Crystal	Case	Functional	Site spin magnetisation (Voronoi-cell integration) [electrons]
monoclinic HfO₂	substitutional La impurity at the Hf site neighboring a substitutional Zr impurity at the Hf site (La(Hf)–Zr(Hf)), charge +1, spin 1, about C1 symmetry, nucleus: Hf with 7 O at 2.00 to 2.30 Å, 3.98 Å from the atom with the most spin	DD-PBE0 on HSE06 geometries	-0.013
3C-SiC	C on the Si site neighboring a substitutional O impurity at the C site (C(Si)–O(C)), 3C polytype, charge +1, spin 1/2, about C3v symmetry, nucleus: C with 4 Si at 1.87 to 1.89 Å, 3.55 Å from the atom with the most spin, mean of 3 alike	r2SCAN on HSE06 geometries	0.001